Computed values

[HSE06] tetragonal NbRuAl₂ intermetallic [P4/mmm]: elastic Debye temperature = 537.6 K
[RPA@r2SCAN] delafossite ScCuO₂ [R3̄m]: formation energy = -2.6 eV/atom
[r2SCAN] rhombohedral Mg₂Pb₂S₃Se [R3m]: electron effective mass = 0.55 m_e
[r2SCAN+SOC] Hg2CdTe3 [Imm2] (remark: doubtful: it includes the strain energy of another functional's geometry): formation energy = -0.3 eV/atom
[r2SCAN+D3(BJ)-ATM] tetragonal Pt₂AuZn₃ intermetallic [P4/mmm]: formation energy = -0.5 eV/atom
[HSE06+D3] orthorhombic S [C222₁]: longest distance from S to its first shell of neighbours = 2.004 Å
[r2SCAN] orthorhombic GeS₂ [Fdd2], under uniaxial strain of +1.6% in the [010] direction: lowest optical phonon at the zone centre (negative if imaginary) = 35.95 cm⁻¹
[r2SCAN+D3(BJ)] orthorhombic Al₄S₄TeSe [Imm2]: mean electronic relative permittivity = 4.674, long-wavelength refractive index (mean over directions) = 2.162
[rVV10] triclinic Te₂O₃F₂ [P1̄], (001) in-plane biaxial strain of +2%, no out-of-plane cell relaxation: theoretical band gap = 3.1 eV
[PBEsol] tetragonal lithium uranium oxide Li₃UO₄ [I4/mmm], under uniaxial strain of +2% in the [100] direction: largest spin moment on one atom = 0.781 μB, energy relative to the unstrained cell = 2.517 meV/atom, uniaxial stress, positive in tension = 3.798 GPa
[r2SCAN] tetragonal silver tantalum fluoride AgTaF₆ [P4₂/mcm] (remark: without LO-TO splitting): highest zone-center phonon = 691 cm-1
[r2SCAN] rhombohedral CoAl intermetallic [R3̄m]: lattice constant a = 3.990 Å, lattice constant c = 4.885 Å, density = 6.354 g/cm³, mean distance to the nearest neighbour = 2.442 Å, mean distance from Al to its 8 nearest neighbours = 2.443 Å [expt.: CoAl (Pm-3m): density = 6.04 g/cm³]
[r2SCAN] monoclinic magnesium niobium sulfide Mg₂Nb₂S₇ [C2/m]: volume = 25 Å³/atom
[HSE06] cubic calcium zirconium fluoride CaZrF₆ [Fm3̄m], in the unit cell of CaTiF₆: theoretical smallest direct gap = 9.669 eV
[PET-OMat-S (machine-learned potential)] tetragonal Ti₂Ir intermetallic [I4/mmm]: elastic constant C44 = 119.6 GPa, Poisson's ratio (Hill average) = 0.282, longitudinal speed of sound in a polycrystal = 5.311 km/s, transverse speed of sound in a polycrystal = 2.928 km/s, elastic Debye temperature = 389.9 K
[SevenNet-0 (machine-learned potential)] trigonal magnesium mercury zinc selenide Mg₂HgZn₅Se₈ [P3m1], uniaxial strain ∥ [112̄0]: +3%, transverse dimensions constant: lowest optical phonon at the zone centre (negative if imaginary) = 15.08 cm⁻¹
[WC] tetragonal La₅YAu₄Ag₂ intermetallic [I4mm]: density of states within about 0.4 eV of the Fermi level = 0.960 states/eV per atom
[HSE06] tetragonal platinum silicide Pt₃Si [I4/mcm]: theoretical band gap = 0.0 eV
[r2SCAN] monoclinic hafnium tin oxide HfSnO₄ [C2/c], (100) in-plane biaxial strain of +0.75%: lattice constant a = 6.845 Å, lattice constant b = 10.63 Å, lattice constant c = 5.085 Å, density = 8.730 g/cm³, mean distance to the nearest neighbour = 2.030 Å, shortest distance from O to its first shell of neighbours = 1.999 Å
[rigid-ion Morse (force field)] rhombohedral Zn₂SnSiO₆ [R3], (112̄0) in-plane biaxial strain of +1.2%: volume = 10 Å³/atom
[PBEsol] orthorhombic indium aluminum arsenide InAl₂As₃ [Imm2], at 2 GPa: volume = 24 Å³/atom
[r2SCAN] trigonal magnesium lead tin selenide MgPb₃Sn₂Se₆ [P3m1]: lowest optical phonon at the zone centre (negative if imaginary) = 20.36 cm⁻¹
[r2SCAN] YIrAl2 [Cmcm] (remark: without LO-TO splitting): highest zone-center phonon = 357 cm-1
[rVV10] trigonal V₂SSeTe₂ [P3m1]: density of states within about 0.2 eV of the Fermi level = 0.817 states/eV per atom, spin polarisation near the Fermi level = 60.67 %, shear modulus (Hill average) = 15.29 GPa, Young's modulus (Hill average) = 39.79 GPa, elastic constant C11 = 67.52 GPa, elastic constant C12 = 30.40 GPa